An O atom (bonded to 2 In, 1 Ga and 1 Zn; 3.06 Å from the defect) at an O vacancy holding one H (charge +1; as H on metal; the missing O was bonded to 2 In and 2 Zn; nearest metals In at 2.0 Å, Zn at 2.2 Å, In at 2.2 Å, Zn at 2.3 Å and Ga at 3.4 Å) in low-density amorphous InGaZnO₄ (5.24 g/cm³) was studied in LAK on r²SCAN geometries (remark: such values missed their lab check; a learned potential made the glass), where its oxygen-17 quadrupolar coupling C_Q equals -2.47 MHz.
Within LAK on r²SCAN geometries, an O atom (bonded to 3 Ga; 3.35 Å from the defect) at an O vacancy (charge +2; the missing O was bonded to 1 Ga and 2 Zn; nearest metals Ga at 2.3 Å, Zn at 2.9 Å, Ga at 2.9 Å, Zn at 2.9 Å and Ga at 3.3 Å) in Ga-Zn-O in the amorphous phase (Ga:Zn at. ratio 5:1) (remark: such values missed their lab check; a learned potential made the glass) is found to have an oxygen-17 quadrupolar coupling C_Q of 5.37 MHz.
Within r2SCAN meta-GGA, an O atom (of a hydroxyl; neighbours Ga at 1.94 Å (which has 5 O); H at 0.971 Å; 0.97 Å from the defect) at interstitial H (charge -1; as a hydroxyl; nearest metals Ga at 2.6 Å, Ga at 2.6 Å, Ga at 2.8 Å, Ga at 2.9 Å and Ga at 3.1 Å) in am-Ga₂O₃ (remark: such values missed their lab check; a learned potential made the glass; metals trap two of the electrons, and in HSE06 such forms are almost never as stable as charge +1; includes a lasting rearrangement of the glass; the sign means little, as η is near 1) is found to have an oxygen-17 quadrupolar coupling C_Q of -6.46 MHz and an electric field gradient asymmetry parameter of 0.89.
Within LAK on r²SCAN geometries, an O atom (bonded to 3 Ga; 3.67 Å from the defect) at an O vacancy holding one H (charge -1; as H on metal; the missing O was bonded to 3 Ga; nearest metals Ga at 1.8 Å, Ga at 1.9 Å, Ga at 2.2 Å, Ga at 3.3 Å and Ga at 3.9 Å) in amorphous In-Ga oxide (In:Ga = 1:5) (remark: such values missed their lab check; a learned potential made the glass; metals trap two of the electrons, and in HSE06 such forms are almost never as stable as charge +1) is found to have an oxygen-17 quadrupolar coupling C_Q of 4.62 MHz.
Within r2SCAN meta-GGA, an O atom (bonded to 1 In, 1 Ga and 1 Zn; 2.98 Å from the defect) at an O vacancy holding one H (charge -1; as H on metal; the missing O was bonded to 2 In and 2 Zn; nearest metals Zn at 1.5 Å, In at 2.1 Å, In at 2.2 Å, Zn at 2.4 Å and In at 3.4 Å) in amorphous In-Ga-Zn oxide (In:Ga:Zn = 2:1:1) (remark: such values missed their lab check; a learned potential made the glass; it may ionize in a larger cell; metals trap two of the electrons, and in HSE06 such forms are almost never as stable as charge +1) is found to have an oxygen-17 quadrupolar coupling C_Q of 5.38 MHz and an electric field gradient asymmetry parameter of 0.32.
An O atom (bonded to 1 Ga and 3 Zn; to 3 Zn without the defect; 3.99 Å from the defect) at an O vacancy holding one H (charge -1; as H on metal; the missing O was bonded to 1 Ga and 3 Zn; nearest metals Zn at 1.5 Å, Zn at 1.6 Å, Zn at 1.8 Å, Zn at 2.0 Å and Zn at 3.3 Å) in Ga-Zn-O in the amorphous phase (Ga:Zn at. ratio 1:2) was studied in LAK on r²SCAN geometries (remark: such values missed their lab check; a learned potential made the glass; metals trap two of the electrons, and in HSE06 such forms are almost never as stable as charge +1), where its oxygen-17 quadrupolar coupling C_Q equals 2.52 MHz.
An O atom (bonded to 4 In; 3.77 Å from the defect) at interstitial H (charge +1; as a hydroxyl; nearest metals In at 2.6 Å, In at 2.6 Å, In at 2.8 Å, In at 2.8 Å and In at 3.5 Å) in am-In₂O₃ was studied in HSE06 on r²SCAN geometries (remark: such values missed their lab check; a learned potential made the glass), where its oxygen-17 quadrupolar coupling C_Q equals 2.50 MHz.
An O atom (bonded to 1 Ga and 2 Zn; 2.85 Å from the defect) at interstitial H (charge +1; as a hydroxyl; nearest metals Zn at 2.4 Å, Zn at 2.5 Å, Zn at 2.5 Å, Zn at 2.6 Å and Zn at 2.6 Å) in amorphous Ga-Zn oxide (Ga:Zn = 1:5) was studied in HSE06 on r²SCAN geometries (remark: such values missed their lab check; a learned potential made the glass), where its oxygen-17 quadrupolar coupling C_Q equals 4.75 MHz.
An O atom (bonded to 1 In and 3 Zn; 3.41 Å from the defect) at interstitial H (charge -1; as a hydroxyl; nearest metals Zn at 2.3 Å, Zn at 2.4 Å, Zn at 2.4 Å, Zn at 2.5 Å and In at 2.8 Å) in In-Zn-O in the amorphous phase (In:Zn at. ratio 1:5) was studied in LAK on r²SCAN geometries (remark: such values missed their lab check; a learned potential made the glass; it may ionize in a larger cell; metals trap two of the electrons, and in HSE06 such forms are almost never as stable as charge +1), where its oxygen-17 quadrupolar coupling C_Q equals 2.49 MHz.
An O atom (bonded to 4 In; 3.94 Å from the defect) at an O vacancy (charge 0; the missing O was bonded to 1 In and 2 Zn; nearest metals In at 1.7 Å, Zn at 1.7 Å, Zn at 2.6 Å, In at 3.5 Å and In at 3.6 Å) in In-Zn-O in the amorphous phase (In:Zn at. ratio 5:1) was studied in r2SCAN meta-GGA (remark: such values missed their lab check; a learned potential made the glass; the sign means little, as η is near 1), where its oxygen-17 quadrupolar coupling C_Q equals -2.12 MHz and its electric field gradient asymmetry parameter equals 0.91.
Within LAK on r²SCAN geometries, an O atom (bonded to 3 In; to 2 In and 1 Zn without the defect; 2.71 Å from the defect) at interstitial H (charge -1; as H on metal; nearest metals Zn at 1.6 Å, In at 2.0 Å, Zn at 3.0 Å, Ga at 3.1 Å and Zn at 3.2 Å) in amorphous In-Ga-Zn oxide (In:Ga:Zn = 5:1:6) (remark: such values missed their lab check; a learned potential made the glass; usually not the lowest form at this charge) is found to have an oxygen-17 quadrupolar coupling C_Q of 2.63 MHz.
Within r2SCAN meta-GGA, an O atom (bonded to 2 In and 2 Zn; 2.79 Å from the defect) at interstitial H (charge -1; as a hydroxyl; nearest metals Zn at 2.4 Å, Zn at 2.5 Å, In at 2.7 Å, Zn at 2.8 Å and Zn at 3.3 Å) in amorphous In-Ga-Zn-O (In:Ga:Zn = 1:1:2) (remark: such values missed their lab check; a learned potential made the glass; metals trap two of the electrons, and in HSE06 such forms are almost never as stable as charge +1; includes a lasting rearrangement of the glass) is found to have an oxygen-17 quadrupolar coupling C_Q of 1.64 MHz and an electric field gradient asymmetry parameter of 0.41.
Within HSE06 on r²SCAN geometries, an O atom (bonded to 2 In and 2 Ga; to 1 In and 2 Ga without the defect; 2.63 Å from the defect) at interstitial H (charge -1; as H on metal; nearest metals Ga at 1.5 Å, Ga at 3.0 Å, In at 3.0 Å, Ga at 3.1 Å and Ga at 3.2 Å) in In-Ga-O in the amorphous phase (In:Ga at. ratio 3:1) (remark: such values missed their lab check; a learned potential made the glass; usually not the lowest form at this charge) is found to have an oxygen-17 quadrupolar coupling C_Q of -3.56 MHz.
An O atom (bonded to 1 In and 3 Zn; 3.68 Å from the defect) at an O vacancy holding one H (charge -1; as H on metal; the missing O was bonded to 2 Ga and 1 Zn; nearest metals Ga at 1.8 Å, Zn at 1.9 Å, Ga at 2.7 Å, Ga at 3.1 Å and Ga at 3.4 Å) in amorphous In-Ga-Zn-O (In:Ga:Zn = 1:1:4) was studied in HSE06 on r²SCAN geometries (remark: such values missed their lab check; a learned potential made the glass; it may ionize in a larger cell; metals trap two of the electrons, and in HSE06 such forms are almost never as stable as charge +1), where its oxygen-17 quadrupolar coupling C_Q equals 3.46 MHz.
Within LAK on r²SCAN geometries, an O atom (bonded to 1 In, 2 Ga and 1 Zn; 3.23 Å from the defect) at an O vacancy (charge +2; the missing O was bonded to 2 In and 1 Ga; nearest metals In at 2.3 Å, In at 2.3 Å, Ga at 2.4 Å, Zn at 2.6 Å and Zn at 3.4 Å) in amorphous In-Ga-Zn-O (In:Ga:Zn = 4:2:3) (remark: such values missed their lab check; a learned potential made the glass; the sign means little, as η is near 1) is found to have an oxygen-17 quadrupolar coupling C_Q of 1.91 MHz.
Within LAK on r²SCAN geometries, an O atom (bonded to 2 In and 1 Ga; 3.98 Å from the defect) at interstitial H (charge -1; as H on metal; nearest metals Ga at 1.6 Å, Ga at 2.5 Å, Ga at 2.5 Å, In at 2.9 Å and Ga at 3.2 Å) in amorphous In-Ga oxide (In:Ga = 1:1) (remark: such values missed their lab check; a learned potential made the glass; usually not the lowest form at this charge) is found to have an oxygen-17 quadrupolar coupling C_Q of 5.46 MHz.
Within r2SCAN meta-GGA, an O atom (bonded to 1 Ga and 2 Zn; to 1 In, 1 Ga and 2 Zn without the defect; 3.94 Å from the defect) at an O vacancy (charge +2; the missing O was bonded to 1 In and 3 Zn; nearest metals Zn at 2.2 Å, In at 2.4 Å, Zn at 2.8 Å, Ga at 3.0 Å and Zn at 3.0 Å) in amorphous In-Ga-Zn-O (In:Ga:Zn = 1:3:6) (remark: such values missed their lab check; a learned potential made the glass) is found to have an oxygen-17 quadrupolar coupling C_Q of 3.11 MHz and an electric field gradient asymmetry parameter of 0.55.
Within HSE06 on r²SCAN geometries, an O atom (bonded to 1 In and 2 Ga; 3.77 Å from the defect) at interstitial H (charge -1; as H on metal; nearest metals Zn at 1.7 Å, Zn at 1.7 Å, In at 2.7 Å, In at 3.2 Å and Zn at 3.4 Å) in amorphous In-Ga-Zn-O (In:Ga:Zn = 2:1:2) (remark: such values missed their lab check; a learned potential made the glass; usually not the lowest form at this charge) is found to have an oxygen-17 quadrupolar coupling C_Q of 3.74 MHz.
Within LAK on r²SCAN geometries, an O atom (bonded to 3 In and 1 Ga; 3.96 Å from the defect) at an O vacancy holding one H (charge -1; as H on metal; the missing O was bonded to 1 In and 3 Ga; nearest metals In at 2.0 Å, Ga at 2.1 Å, Ga at 2.2 Å, Ga at 2.4 Å and Ga at 3.2 Å) in amorphous In-Ga oxide (In:Ga = 1:2) (remark: such values missed their lab check; a learned potential made the glass; metals trap two of the electrons, and in HSE06 such forms are almost never as stable as charge +1) is found to have an oxygen-17 quadrupolar coupling C_Q of 1.34 MHz.
Within r2SCAN meta-GGA, an O atom (bonded to 3 In and 1 Zn; 3.95 Å from the defect) at an O vacancy holding one H (charge +1; as H on metal; the missing O was bonded to 3 In and 1 Zn; nearest metals Zn at 2.0 Å, In at 2.1 Å, In at 2.2 Å, In at 2.7 Å and Zn at 2.8 Å) in In-Zn-O in the amorphous phase (In:Zn at. ratio 1:3) (remark: such values missed their lab check; a learned potential made the glass) is found to have an oxygen-17 quadrupolar coupling C_Q of -4.08 MHz and an electric field gradient asymmetry parameter of 0.72.
Within r²SCAN with semicore states, an O atom (bonded to 2 In and 1 Zn at 1.95 to 2.11 Å) in In-Zn-O in the amorphous phase (In:Zn at. ratio 2:1) (sample 2, generated by quenching, no defect introduced) (remark: such values missed their lab check; a learned potential made the glass) is found to have an oxygen-17 quadrupolar coupling C_Q of 4.32 MHz.
An O atom (bonded to 3 In; to 4 In without the defect; 2.72 Å from the defect) at an O vacancy (charge +2; the missing O was bonded to 3 In and 1 Zn; nearest metals In at 2.3 Å, In at 2.7 Å, Zn at 2.7 Å, In at 2.8 Å and In at 3.4 Å) in amorphous In-Ga-Zn-O (In:Ga:Zn = 5:1:3) was studied in HSE06 on r²SCAN geometries (remark: such values missed their lab check; a learned potential made the glass; includes a lasting rearrangement of the glass), where its oxygen-17 quadrupolar coupling C_Q equals 4.32 MHz.